First-principles data

We ran r²SCAN on Cu3Mo2O9 (Pnma, No. 62) and found that its theoretical Eg is 1.21 eV. We ran HSE06 on a random substitutional alloy of (V0.75Ti0.25)2O3 (C2/c, No. 15) and found that its theoretical Eg is 1.12 eV. We ran r²SCAN on YScO3 (Pnma, No. 62) and found that its theoretical Eg is 5.06 eV. As measured, YScO3 (amorphous) has a band gap of 6.0 eV (film). We ran r²SCAN on ErZn11Al (C2/m, No. 12) (remark: 4f levels left out) and found that its theoretical Eg is 0.00 eV. When a random substitutional alloy of (Y0.25Lu0.75)2O3 (Ia-3, No. 206) is calculated with HSE06, the theoretical Eg is 5.41 eV. When a random substitutional alloy of Sc2S1.9Se1.1 (Fddd, No. 70) is calculated with HSE06, the theoretical Eg is 1.72 eV. When a random substitutional alloy of Co0.5Mg0.5F2 (P42/mnm, No. 136) is calculated with HSE06, the theoretical Eg is 5.04 eV. We ran r2SCAN+rVV10 on C10H8Cl2Cu2N2 (P21/c, No. 14) and found that its theoretical Eg is 0.87 eV.